{"formula": "CuAu-ordered Ga0.5Al0.5N", "sg": "#115", "case": "-1% isotropic strain within the (001) plane", "xc": "PBEsol", "remark": "doubtful", "⟨σ∥⟩ (tension positive) [GPa]": -2.883}
{"formula": "zinc-blende ZnS", "sg": "#216", "case": "-0.8% isotropic strain within the (001) plane", "xc": "PBEsol", "remark": "doubtful", "⟨σ∥⟩ (tension positive) [GPa]": -0.974}
{"formula": "wurtzite GaN", "sg": "#186", "case": "-0.75% isotropic strain within the (0001) plane", "xc": "PBEsol", "remark": "doubtful", "⟨σ∥⟩ (tension positive) [GPa]": -3.163}
{"formula": "B2 MgAg", "sg": "Pm-3m", "case": "+1.5% biaxial strain in the (001) plane", "xc": "r2SCAN", "remark": "doubtful: the k-mesh, or the interpolation on it, may be too coarse", "⟨σ∥⟩ (tension positive) [GPa]": 1.084}